| formula | system | functional | remark | energy change on ligand uptake [eV] |
|---|---|---|---|---|
| α-AlF3(01-12) with one added AlF3 unit | reaction AlI2* + F* + HI(g) → AlI3* + HF(g) at the added Al atom (originally bonded to 5 F), 1.92 nm² cell | ωB97M-V//r2SCAN+rVV10 | not checked against measurements; a state may be metastable | 0.57 |
| fluorinated wurtzite ZnO(10-10), with 11.9 F per nm² | reaction Zn(NH2)* + F* + NH3(g) → Zn(NH2)2* + HF(g) at a top Zn atom (originally bonded to 4 F and 1 O), 1.34 nm² cell | r2SCAN+rVV10 | not checked against measurements; the surface is metastable, as it has a lower form | 0.37 |
| (0001) LaF3 | reaction La* + F* + Hdmae(g) → La(dmae)* + HF(g) (dmae = 2-dimethylaminoethoxide) at a top La atom (originally bonded to 9 F), 1.33 nm² cell | RPBE//r2SCAN+rVV10 | not checked against measurements | 0.79 |
| β-ZrF4 (100) surface | reaction Zr(HCOO)2* + F* + HCOOH(g) → Zr(HCOO)3* + HF(g) at a top Zr atom (originally bonded to 6 F), 1.54 nm² cell | r2SCAN+rVV10 | not checked against measurements | -0.44 |
| non-crystalline AlOF | reaction Al(NMe2)2* + F* + Ga(NMe2)3(g) → Al(NMe2)3* + GaF(NMe2)2(g) at a top Al atom (originally bonded to 4 F and 2 O), in a rebuilt form of the surface, 1.39 nm² cell | HSE06-D3(BJ)//r2SCAN+rVV10 | not checked against measurements; a state may be metastable; one site of one small amorphous model | 2.30 |
| m-HfO2(-111) chlorinated to 9.2 Cl per nm² | reaction Hf(NMe2)2* + Cl* + HNMe2(g) → Hf(NMe2)3* + HCl(g) at a top Hf atom (originally bonded to 4 O and 3 Cl), 1.31 nm² cell | RPBE//r2SCAN+rVV10 | not checked against measurements; includes the strain of a crowded layer; may include a rearrangement of the surface | 0.61 |
| bare (111) facet of bixbyite-structured In2O3 | reaction InCl3* + en(g) → InCl3(en)* (en = ethylenediamine) at a top In atom (originally bonded to 5 O), 1.78 nm² cell | rev-vdW-DF2//r2SCAN+rVV10 | not checked against measurements; a state may be metastable; the last uptake includes an O atom's return to its site | -2.30 |
| bare (111) facet of bixbyite-structured Y2O3 | reaction Y* + CH3OH(g) → Y(OCH3)* + H* (on O) at a top Y atom (originally bonded to 5 O), 1.94 nm² cell | rev-vdW-DF2//r2SCAN+rVV10 | not checked against measurements; a state may be metastable | -0.54 |
| (110) MgF2 | reaction Mg* + F* + Hhfac(g) → Mg(hfac)* + HF(g) at a top Mg atom (originally bonded to 5 F), 1.58 nm² cell | ωB97M-V//r2SCAN+rVV10 | not checked against measurements | -0.70 |
| fluorinated monoclinic ZrO2(-111), with 18.0 F per nm² | reaction ZrCl3* + F* + HCl(g) → ZrCl4* + HF(g) at a top Zr atom (originally bonded to already come out onto the surface, 6.4 Å from its site, and has 6 F), in a rebuilt form of the surface, 1.33 nm² cell | ωB97M-V//r2SCAN+rVV10 | not checked against measurements; a state may be metastable; the surface has many rebuilt forms, and lower ones may exist; the surface is metastable, as it has a lower form | 0.48 |
| (0001) surface of fluorinated α-Al2O3, 10.2 F atoms/nm² | reaction AlCl* + F* + SiCl4(g) → AlCl2* + SiFCl3(g) at a top Al atom (originally bonded to 3 F and 3 O), in a rebuilt form of the surface, 1.37 nm² cell | RPBE//r2SCAN+rVV10 | not checked against measurements; a state may be metastable; the starting site has a lower form; the surface has many rebuilt forms, and lower ones may exist | 0.01 |
| (111) CaF2 | reaction Ca* + F* + Al(CH3)3(g) → Ca(CH3)* + AlF(CH3)2(g) at a top Ca atom (originally bonded to 7 F), 1.52 nm² cell | RPBE//r2SCAN+rVV10 | not checked against measurements | 1.15 |
| (010) surface of fluorinated β-Ga2O3, 11.6 F atoms/nm² | reaction Ga* + F* + Al(CH3)3(g) → Ga(CH3)* + AlF(CH3)2(g) at a top Ga atom (originally bonded to 3 F and 2 O), 1.37 nm² cell | ωB97M-V//r2SCAN+rVV10 | not checked against measurements; the surface is metastable, as it has a lower form | -1.11 |
| (100) HfF4 | reaction Hf* + F* + SiH4(g) → HfH* + SiH3F(g) at a top Hf atom (originally bonded to 6 F), 1.52 nm² cell | rev-vdW-DF2//r2SCAN+rVV10 | not checked against measurements | 1.09 |
| SnF4(001) | reaction Sn* + F* + SiI4(g) → SnI* + SiFI3(g) at a top Sn atom (originally bonded to 6 F), 1.65 nm² cell | r2SCAN+rVV10 | not checked against measurements | -1.20 |
| (10-14) MnCl2 | reaction Mn* + Cl* + CH4(g) → Mn(CH3)* + HCl(g) at a top Mn atom (originally bonded to 5 Cl), 1.58 nm² cell | RPBE//r2SCAN+rVV10 | not checked against measurements | 2.57 |
| sixfold-coordinated site on ScF3(100) | reaction Sc(CH3)* + F* + Al(CH3)3(g) → Sc(CH3)2* + AlF(CH3)2(g) at a top Sc atom (originally bonded to 6 F), 1.62 nm² cell | ωB97M-V//r2SCAN+rVV10 | not checked against measurements | 0.77 |
| β-ZrF4 (-111) surface | reaction ZrCl3* + F* + HCl(g) → ZrCl4* + HF(g) at a top Zr atom (originally bonded to 6 F), 1.80 nm² cell | HSE06-D3(BJ)//r2SCAN+rVV10 | not checked against measurements; a state may be metastable | 0.71 |
| (110) ZnF2 | reaction Zn* + F* + HBr(g) → ZnBr* + HF(g) at a top Zn atom (originally bonded to 5 F), 1.65 nm² cell | r2SCAN+rVV10 | not checked against measurements | -0.42 |
| AgCl(100) | reaction Ag* + Cl* + CH4(g) → Ag(CH3)* + HCl(g) at a top Ag atom (originally bonded to 4 Cl), 1.81 nm² cell | r2SCAN+rVV10 | not checked against measurements; includes a rearrangement of the surface; the whole slab distorted, so it may not be the real surface | 2.01 |
| InF3(01-12) | reaction In(Me2amd)2* + F* + H(Me2amd)(g) → In(Me2amd)3* + HF(g) (Me2amd = N,N'-dimethylacetamidinate) at a top In atom (originally bonded to 6 F), 1.17 nm² cell | HSE06-D3(BJ)//r2SCAN+rVV10 | not checked against measurements; a state may be metastable; crowded by its periodic images | 0.24 |
| (10-14) MgCl2 | reaction Mg* + Cl* + Hhfac(g) → Mg(hfac)* + HCl(g) at a top Mg atom (originally bonded to 5 Cl), 1.56 nm² cell | r2SCAN+rVV10 | not checked against measurements | 0.01 |